Calculated properties

an additional H atom in a-Ta$_{4}$N$_{5}$ (in one cell, at the most stable site, with nearby atoms Ta 1.89, Ta 1.89, Ta 2.02, N 2.12 Å away) was studied in r2SCAN (remark: a learned potential made the glass), where its H Bader charge equals -0.55 e, its approximate V̄_H per atom equals 1.2 Å³ and its maximum atomic displacement in the host (occurring for N) equals 0.08 Å.
Within r2SCAN, H interstitial in amorphous In-Ga-Zn-O (In:Ga:Zn = 1:1:2) (two H–Zn bonds (1.80 Å, 1.83 Å), first O neighbour of H at 2.32 Å, defect in the 0 charge state) (remark: a learned potential made the glass) is found to have a Bader charge on H of -0.18 e.
Interstitial H at the intrinsic stacking fault on (111) in AlP in F-43m (charge +1) was studied in r2SCAN, where its Bader charge on H at the most stable fault site equals -0.60 e, its nearest-neighbour distance of H at the lowest-energy site in the fault equals 1.426 Å, its Bader charge on H in the bulk-like region far from the fault equals -0.63 e and its H nearest-neighbour distance far from the fault plane equals 1.427 Å.
Within r2SCAN, interstitial H in V2AlC in P63/mmc (another low site, H next to 1 Al and 3 V, 1.53 Å from the nearest ideal Al site) is found to have a Bader charge on H of -0.88 e and a V$_{Bader}$(H) of 5.6 Å³.
a substitutional H on an O site in amorphous gallium zinc oxide (Ga/Zn = 1/1) (one H–Ga bond (1.62 Å) and one H–Zn bond (1.93 Å), first O neighbour of H at 2.77 Å, defect in the 0 charge state) was studied in r2SCAN (remark: a learned potential made the glass), where its Bader charge on H equals -0.43 e.
Within r2SCAN, cleavage through a sheet of interstitial H in the (110) plane of Mo in Im-3m (3.56 H per nm² or 1 per 4 primitive cells of the plane, neutral cell, cut between atomic planes 2.23 Å apart, with H on the relaxed surface after cleaving) is found to have a Bader charge on H of -0.50 e, a nearest H–Mo separation of 1.947 Å and a vertical position of H with respect to the outermost host atom (positive outward) of 1.05 Å.
Hydrogen interstitial at an intrinsic-type stacking fault with (111) fault plane in cubic aluminium (Al) in Fm-3m, cubic was studied in r²SCAN (VASP), where its Bader charge on H at the most stable fault site equals -1.2 e, its d$_{min}$(H–Al) at the minimum-energy site in the fault equals 1.855 Å, its Bader charge on H in the bulk-like region far from the fault equals -1.2 e, its distance from H to its nearest Al neighbor in the bulk-like region far from the fault equals 1.847 Å and its relaxation volume at a bulk-like site far from the fault plane equals 4.0 Å³.
Within r2SCAN, the point defect H$_\text{i}$ in tetragonal copper dialuminide (CuAl$_{2}$) in I4/mcm, tetragonal (other low-energy H position, CN = 2 (Al), 1.40 Å to the nearest regular Al lattice site) is found to have a Bader charge on H of -0.92 e and a V$_{Bader}$(H) of 7.6 Å³.
an O vacancy holding one H in amorphous In-Ga-Zn oxide (In:Ga:Zn = 1:1:4) (charge 0, with H bonded to In at 1.78 Å, In at 2.12 Å, Zn at 2.19 Å, and 2.26 Å from the nearest O) was studied in r2SCAN (remark: a learned potential made the glass), where its Bader charge on H equals -0.43 e.
Within r2SCAN, H interstitial in amorphous In-Ga-Zn-O (In:Ga:Zn = 1:4:1) (two H–Zn bonds (1.74 Å, 1.76 Å), first O neighbour of H at 2.28 Å, defect in the 0 charge state) (remark: a learned potential made the glass) is found to have a Bader charge on H of -0.18 e.
a substitutional H on an O site in amorphous gallium zinc oxide (Ga/Zn = 1/2) (two H–Zn bonds (1.62 Å, 1.69 Å), first O neighbour of H at 2.67 Å, defect in the 0 charge state) was studied in r2SCAN (remark: a learned potential made the glass), where its Bader charge on H equals -0.39 e.
H_O (one H on an O site) in amorphous Ga$_{2}$O$_{3}$ (q = 0, d(H–Ga) = 1.58 Å, d$_{min}$(H···O) = 2.79 Å) was studied in r2SCAN (remark: a learned potential made the glass), where its Bader charge on H equals -0.38 e.